Hafnium at the calcium position (next to 3 Ir and 10 Sn) in orthorhombic Ca2RuIrSn4 (#38) (on 1 of 8 sublattice sites) was studied in r2SCAN meta-GGA, where its substitution energy equals 1.16 eV.
Within DFT (PBEsol), the (11-20) surface of Ti4ZnGeC2 (P-6m2) (6.1 Å film) is found to have a theoretical band gap of 0.00 eV.
Within r2SCAN meta-GGA, tantalum at the niobium position in tetragonal NbVMo6 (#123) (on 1 of 4 sublattice sites) is found to have a lattice parameter a of 4.449 Å, a c of 6.296 Å, a mean distance between the dopant and its 8 nearest neighbours of 2.745 Å and a ΔV_atom/V_atom of -0.016 %.
Zirconium at the tin position in stannite-type Cu2ZnSnSe4 (on 1 of 5 sublattice sites) was studied in DFT (PBEsol), where its substitution energy equals -1.76 eV.
The neutral gallium self-interstitial in trigonal NaBaGaF6 (#149) (periodic cell with 27 atoms) was studied in r2SCAN meta-GGA, where its total spin magnetic moment of the cell equals 1 Bohr magnetons and its largest local spin magnetic moment μ_spin equals 0.133 Bohr magnetons.
stannite-type Cu2ZnGeTe4 was studied in HSE06 hybrid DFT (remark: doubtful), where its theoretical max. energy gap near EF equals 0.405 eV.
the trigonal GaAl2N2P (11-20) surface (#156) (thickness t = 6.7 Å) was studied in HSE06 hybrid DFT, where its theoretical band gap equals 1.86 eV.
Arsenic at the copper position in 3R-LaCuO2 (on 1 of 8 sublattice sites) was studied in v2-sregTM (remark: doubtful: differences from other cells or methods may come from unequal k-meshes, smearings or other settings), where its largest local spin magnetic moment μ_spin equals 0.604 Bohr magnetons.
Within HSE06 hybrid DFT, tetragonal K4InBr5 (#87) is found to have a theoretical band gap of 3.77 eV.
Within vdW-DF3-opt1, a neutral Au vacancy in Zr2AuC (P21/m) (32-atom cell) is found to have a N(E) within ~0.4 eV of EF of 0.616 states/eV per atom.
Within HSE12s, the tetragonal Pd6SnTe2 (100) surface (#107) (thickness t = 6.0 Å) is found to have a theoretical band gap of 0.00 eV.
Within SevenNet-0 (machine-learned potential), cubic Cs2CeI6 (#225) is found to have a volume of 51.4 A^3/atom.
As measured, GeO2 (phase not stated) has a formation enthalpy of -538 kJ/mol (298 K). GeO2 (Pnma) was studied in PBEsol+D3 (remark: doubtful: it includes the strain energy of another functional's geometry), where its enthalpy of formation equals -1.54 eV/atom.
Within HISS+SOC, the monoclinic Pb3Sn2S2Te3 (010) surface (#8) (thickness t = 8.7 Å) is found to have a theoretical band gap of 1.07 eV.
The (001) surface of VOF (P41212) (9.1 Å film) was studied in r2SCAN meta-GGA, where its largest local spin magnetic moment μ_spin equals 1.751 Bohr magnetons.
Within r²SCAN+D3(BJ), a sheet of Sc2CF2 (R-3m) (2 layers) is found to have a CBM depth below vacuum of 3.78 eV.
the orthorhombic CdZn2STe2 (010) surface (#44) (thickness t = 12.8 Å) was studied in DFT (PBEsol), where its CBM depth below vacuum equals 4.07 eV.
WSTe (F-43m) was studied in DFT (PBEsol), where its N(E) within ~0.4 eV of EF equals 0.632 states/eV per atom.
A film, in (100) orientation, of CaVO3 (approximately 8 Å thick) was studied in HSE06 hybrid DFT (remark: doubtful), where its CBM depth below vacuum equals 4.53 eV.
Within sX-LDA, the tetragonal NaLiTe (100) surface (#129) (thickness t = 6.7 Å) is found to have an E_vac − E_VBM of 5.02 eV.
the trigonal LaAuZnAs2 (11-20) surface (#156) (thickness t = 4.3 Å) was studied in r2SCAN meta-GGA, where its surface energy σ equals 0.59 J/m^2.
Gallium at the silicon position in cubic Pd2Si (#225) (on 1 of 8 sublattice sites) was studied in AM05 (remark: doubtful: it includes the strain energy of another functional's geometry), where its substitution energy equals 0.31 eV.
Nb substituting for Sc (14-fold site) in Sc3VRu4 (P4/mmm) (1 in 12) was studied in r2SCAN meta-GGA (remark: doubtful), where its substitution energy equals -0.15 eV.
A neutral nickel monovacancy (site 1 of 2) in hexagonal Ni6InSb (#187) (periodic cell with 24 atoms) was studied in DFT (PBEsol), where its N(E) within ~0.4 eV of EF equals 0.918 states/eV per atom.
Within r2SCAN meta-GGA, trigonal ScInCrWO8 (#156) is found to have a volume of 17.2 A^3/atom.
Lutetium at the platinum position in fluorite-type PtSn2 (on 1 of 8 sublattice sites) was studied in EV93, where its N(E) within ~0.4 eV of EF equals 0.377 states/eV per atom.
Within DFT (PBEsol), the beta-OsP4 (001) surface (#2) (thickness t = 11.7 Å) is found to have a CBM depth below vacuum of 4.88 eV.
Within r2SCAN meta-GGA, monoclinic Sn2Bi3InSe8 (#12) is found to have an enthalpy of formation of -0.47 eV/atom.
Within HSE06 hybrid DFT, the hexagonal ZrRh3Ge2 (10-10) surface (#194) (thickness t = 3.7 Å) (remark: doubtful: it includes the strain energy of another functional's geometry) is found to have a surface energy σ of 2.01 J/m^2.
A neutral tin monovacancy (site 2 of 4) in trigonal Sn4Ge2STe5 (#156) (36-atom cell, chemical potentials of the pure elements) was studied in PET-OMat-S (machine-learned potential), where its formation energy equals 0.50 eV.
A neutral O vacancy (next to 2 Hf) in Ba3Hf2VO9 (P-3m1) (30-atom cell, from the pure elements) was studied in DFT-LDA (remark: doubtful: it includes the strain energy of another functional's geometry), where its formation energy equals 6.71 eV.
Within HSE06 hybrid DFT, a neutral cesium monovacancy in orthorhombic Cs2Pt3Te4 (#69) (periodic cell with 36 atoms) is found to have a theoretical max. energy gap near EF of 1.619 eV and a theoretical E_LUMO − E_HOMO of 0.000 eV.